* HfWN2 (space group P-6m2), (11-20)-oriented surface, 8.7 Å film: r2SCAN surface energy 2.6 J/m2
* HfTiB4 (space group P6/mmm), V substituting for Ti, 1 in 4: PBEsol substitution energy 1.1 eV